Computed values

## superlattice of alternating rutile TiO2 and SiO2 layers in the (101) orientation, 1 and 3 cation planes in turn, stress-free, space group P21, the ideal rutile cell's axes
DFT-PBEsol results
remark: the same calculation in PBEsol on the r2SCAN+rVV10 structure missed its lab check
a-axis high-frequency permittivity ε_∞: 4.57
bb component of the electronic dielectric tensor: 4.57
high-frequency dielectric constant along c: 4.78

## anatase-phase TiO2 with 2 Ti replaced by Y and 2 O replaced by F in a cell of 8 formula units, lowest arrangement found, stress-free, space group P-1, the ideal anatase cell's axes a ≤ b
DFT-PBEsol results
remark: the same calculation in PBEsol on the r2SCAN+rVV10 structure missed its lab check; the anatase cell is partly reconstructed
a-axis high-frequency permittivity ε_∞: 5.09
bb component of the electronic dielectric tensor: 5.64
high-frequency dielectric constant along c: 5.35

## rutile-structured TiO2 with 2 aluminum substituted for titanium and 1 missing oxygen atom per 8 formula units, lowest arrangement found, (110) film at 0% biaxial strain, space group Cm, the ideal rutile cell's axes a ≤ b
DFT (LDA) results
remark: the same calculation in PBEsol on the r2SCAN+rVV10 structure missed its lab check
a-axis high-frequency permittivity ε_∞: 5.63
bb component of the electronic dielectric tensor: 5.63
high-frequency dielectric constant along c: 6.55

## perovskite SrTiO3 with 1 Sr vacancy and 1 O vacancy in 8 formula units, lowest arrangement found, stress-free, space group Amm2, pseudocubic axes a ≤ b ≤ c
DFT (LDA) results
remark: the same calculation in PBEsol on the r2SCAN+rVV10 structure missed its lab check
a-axis high-frequency permittivity ε_∞: 6.04
bb component of the electronic dielectric tensor: 6.04
high-frequency dielectric constant along c: 5.90